Calculated properties

r²SCAN gives MgAu$_5$Zn [P4/mmm] a zz component of the Mg electric-field-gradient tensor in its principal axis system of -0.04 ×10²¹ V/m², an EFG asymmetry (Mg) of 0.00, a magnitude of the Mg quadrupole coupling constant of 0.193 MHz, a maximum magnesium nuclear quadrupole resonance (NQR) frequency of 0.058 MHz, a zz component of the Zn electric-field-gradient tensor in its principal axis system of -1.64 ×10²¹ V/m² and an EFG asymmetry (Zn) of 0.00.
r²SCAN predicts that NiRu$_3$P$_2$ [Pmc2$_1$] has a zz component of the Ni electric-field-gradient tensor in its principal axis system of -1.53 ×10²¹ V/m², an EFG asymmetry (Ni) of 0.91, a magnitude of the Ni quadrupole coupling constant of 6.01 MHz and a maximum nickel nuclear quadrupole resonance (NQR) frequency of 3.39 MHz.
r²SCAN predicts that CoRh3 [P63/mmc] has a zz component of the Co electric-field-gradient tensor in its principal axis system of -0.26 ×10²¹ V/m², an EFG asymmetry (Co) of 0.00, a magnitude of the Co quadrupole coupling constant of 2.68 MHz, a maximum cobalt nuclear quadrupole resonance (NQR) frequency of 0.574 MHz, a zz component of the Rh electric-field-gradient tensor in its principal axis system of -0.85 ×10²¹ V/m² and an EFG asymmetry (Rh) of 0.04.
r²SCAN gives Ba3Cu2Al9 [Immm] a zz component of the Cu electric-field-gradient tensor in its principal axis system of 0.32 ×10²¹ V/m², an EFG asymmetry (Cu) of 0.71, a magnitude of the Cu quadrupole coupling constant of 1.73 MHz and a maximum copper nuclear quadrupole resonance (NQR) frequency of 0.932 MHz.
r²SCAN gives Cu2Au6Al [Fmmm] a zz component of the Cu electric-field-gradient tensor in its principal axis system of -0.68 ×10²¹ V/m², an EFG asymmetry (Cu) of 0.13, a magnitude of the Cu quadrupole coupling constant of 3.60 MHz, a maximum copper nuclear quadrupole resonance (NQR) frequency of 1.81 MHz, a zz component of the Al electric-field-gradient tensor in its principal axis system of -0.52 ×10²¹ V/m² and an EFG asymmetry (Al) of 0.17.
r²SCAN predicts that Tl$_2$TiO$_3$ [Pnma] has a zz component of the Ti electric-field-gradient tensor in its principal axis system of -1.95 ×10²¹ V/m², an EFG asymmetry (Ti) of 0.80, a magnitude of the Ti quadrupole coupling constant of 11.6 MHz and a maximum titanium nuclear quadrupole resonance (NQR) frequency of 2.32 MHz.
r²SCAN gives Hg$_3$AsS$_4$Br [P6$_3$mc] a zz component of the As electric-field-gradient tensor in its principal axis system of -17.4 ×10²¹ V/m², an EFG asymmetry (As) of 0.00, a magnitude of the As quadrupole coupling constant of 131 MHz, a maximum arsenic nuclear quadrupole resonance (NQR) frequency of 65.4 MHz, a zz component of the Br electric-field-gradient tensor in its principal axis system of 3.80 ×10²¹ V/m² and an EFG asymmetry (Br) of 0.00.
r²SCAN gives Hf$_3$In$_4$ [P4/mbm] a zz component of the In electric-field-gradient tensor in its principal axis system of -16.4 ×10²¹ V/m², an EFG asymmetry (In) of 0.22, a magnitude of the In quadrupole coupling constant of 306 MHz and a maximum indium nuclear quadrupole resonance (NQR) frequency of 50.9 MHz.